formula, space group, case, method, longest Ga–neighbour distance in the first coordination sphere [Å], mean transverse normal strain [%]
monoclinic AlGa₄InO₁₂Sc₂, No. 5, [100] axis strained uniaxially by +1%, r²SCAN, 1.896, -0.302